- bare Ta(110), surface Ta atom (bonded to 2 H and 10 Ta, and to Si of the adsorbate; 0.1 Å above the adsorbate-free surface's top heavy atom) beside reacted SiH4 (split into SiH (on Ta) and 3 × H (on Ta)), coverage 0.81 per nm²: PBEsol ΔSCF on r2SCAN+rVV10 geometries (remark: its lab check passed, but had no case like this; other products may be lower) EB(Ta 4f7/2) (EF = 0, calibrated to one experimental line) 22.28 eV, ΔBE(Ta 4f7/2) vs. the substrate peak 0.71 eV